First-principles data

Within r²SCAN+rVV10, the reaction GeH3CH3(g) → GeH2CH3* + H* (dissociative adsorption) at neighbouring atoms of two dimers in one row (bare Si and bare Si) on clean Si(001)-2×1 (2.36 nm² cell) (remark: other bonds change too; the product isn't quite the equation's) is found to have a change in zero-point energy from the separated reactants to the product of 0.02 eV. The reaction Si-H + H2 → Si-H + H2 of one molecule with one Si-H bond in amorphous Si₃₆N₂₂C₂₈H₅₄ (SiCN:H, [H] = 39 at.%) (one representative site: d(Si–H) = 1.49 Å, attacked Si neighbors 1 H + 1 N + 2 C, leaving H neighbors 1 Si) was studied in r²SCAN+rVV10 (remark: the glass is a bond-switching model; an exchange, so it measures only a rearrangement of the glass), where its vibrational zero-point term in the reaction energy (starting from the free molecule and the gas-free glass, ending with the by-product as free gas) equals 0.00 eV. Within r²SCAN+rVV10, the reaction O-H* + Hf(NMe2)4 → O-Hf(NMe2)3* + HNMe2 (first ligand exchange) on GaN(0001), with OH on three in four of the top Ga atoms and H2O on the rest (1.05 nm² supercell) (remark: other bonds change too; the polar slab has an unscreened field) is found to have a ZPE correction to the reaction energy, separated reactants → separated products of 0.05 eV. Within r²SCAN+rVV10, the reaction H2(g) → H* + H* (dissociative adsorption; H goes to the In adatom and H to the In rest atom) at an adatom and the nearest rest atom (bare In and bare In) on bare InN(0001)-2×2 surface with In adatoms (1.30 nm² supercell) (remark: the path was followed in a higher electronic state) is found to have a change in zero-point energy from the separated reactants to the product of 0.06 eV. The etch step (*O)3Si(CH3) + HF(g) → (*O)2SiF(CH3) + *OH (HF breaking the Si-O back bond) on a-SiO₂ with 4.1 Si-CH₃ groups/nm² (initial d(Si-O) = 1.62, 1.64, 1.67 Å and d(Si-C) = 1.85 Å at the reacting Si, 1.62 Å bond broken, cell area 1.45 nm²) was studied in r²SCAN+rVV10 (remark: may include the release of crowding strain; one patch of a glass that a learned potential made; one site of one small amorphous model), where its ΔZPE_rxn (separated reactants → product) equals 0.07 eV. Within r²SCAN+rVV10, the etch step (*Ge)2(*GeH)SiH + F2(g) → (*Ge)2SiHF + *GeHF (F2 breaking the Si-Ge dimer bond) on Si0.5Ge0.5(100)-(2×1), with one H on each dimer atom (at a site where one Si atom starts bonded to H at 1.49, Ge at 2.38, Ge at 2.39, Ge at 2.44 Å, 1.22 nm² cell) (remark: one random arrangement of the alloy) is found to have a ΔE_ZPE for the reaction, from isolated reactants to product of 0.08 eV. Within r²SCAN+rVV10, the etch step (*Ge)2(*GeCl)GeCl → the surface without it + GeCl2(g) (GeCl2 leaving, with its neighbour's Cl; once the site has reacted with 1 Cl2) on bare Ge(100)-p(2×2) buckled-dimer surface (1.28 nm² supercell) (remark: for the first to leave a perfect terrace; other bonds change too) is found to have a ZPE correction to ΔEr to the separated products of -0.08 eV. Within r²SCAN+rVV10, the ligand transfer F* + SiHCl(CH3)2 → Cl* + SiHF(CH3)2, which hands Cl to a top Mg atom (originally bonded to 5 F) on MgF₂(110) slab (1.58 nm² supercell) (remark: the ligand ends on another atom) is found to have a ZPE correction to the reaction energy (separated reactants → separated products) of 0.01 eV. The ligand transfer F* + Si(CH3)4 → CH3* + SiF(CH3)3, which hands CH3 to a top Ga atom (originally bonded to 3 F and 2 O) on (010) surface of fluorinated β-Ga₂O₃, 11.6 F atoms/nm² (1.37 nm² supercell) was studied in r²SCAN+rVV10 (remark: the product has a lower form; the surface is metastable, as it has a lower form), where its ZPE correction to the reaction energy (separated reactants → separated products) equals 0.01 eV. The reaction OH* + CF3COOH → O2CCF3* + H2O (surface group's replacement) on hydroxylated wurtzite ZnO(0001) surface with a bridging OH density of 5.6 nm⁻² (1.08 nm² supercell) was studied in r²SCAN+rVV10 (remark: the polar slab has an unscreened field; the product isn't quite the equation's), where its ZPE correction to the reaction energy, separated reactants → separated products equals -0.06 eV. The reaction NH2* + aniline → NHPh* + NH3 (surface group's replacement) on amorphous Si3N4 with 4.3 NH2 and 4.3 NH per nm² (cell area 1.16 nm²) was studied in r²SCAN+rVV10 (remark: its edge-sharing tetrahedra may be unusually reactive; one patch of a glass that a learned potential made), where its ZPE correction to the reaction energy from separated reactants to separated products equals -0.08 eV. Within r²SCAN+rVV10, the etch step *NbCl3 + *Cl → NbCl4(g) (the Nb is an adatom, and takes Cl from the terrace) on Nb(110) with 3.3 Cl/nm² on the terrace (1.23 nm² supercell) (remark: the open-shell product is less sure) is found to have a ZPE correction to ΔEr to the separated products of -0.03 eV. Within r²SCAN+rVV10, the reaction Cl* + H* → HCl(g) (recombinative desorption) at the two atoms of one dimer (Si-Cl and Si-H) on H-passivated Si(001)-2×1, except at the reaction site, with a single As atom in the closest non-bonded top-layer site of the same type (As left uncapped by H, simulation cell 2.36 nm² in area) is found to have a ZPE correction to the reaction energy, with separated products as the final state of -0.08 eV. Within r²SCAN+rVV10, the reaction Al-N + HF → Al-F + H-N of one molecule with one Al-N bond in amorphous phase of AlN (one typical site: 1.9 Å bond, attacked Al with 4 N neighbors, leaving N with 4 Al neighbors, angles to the bond 112°, 116° and 121°) (remark: a learned potential made the glass; other bonds change too; the molecule falls apart with no barrier; the attacked bond doesn't fully break) is found to have a ΔZPE of reaction (vs. free molecule + bare glass) of 0.08 eV. The etch step HBr(g) → Br (on 3 Ta) + H (on 3 Ta) (HBr breaking its H-Br bond) on bare θ-TaN(0001), ending in Ta (0.89 nm² cell) was studied in r²SCAN+rVV10 (remark: its electronic state is in doubt; the surface is metastable, as it has a lower form), where its ΔE_ZPE for the reaction, from isolated reactants to product equals 0.07 eV. The etch step ClF3(g) → Cl (on 3 Ta) + 3 F (each on 3 Ta) (ClF3 breaking its Cl-F bond) on bare Ta(110) (1.23 nm² cell) was studied in r²SCAN+rVV10, where its ΔE_ZPE for the reaction, from isolated reactants to product equals -0.01 eV.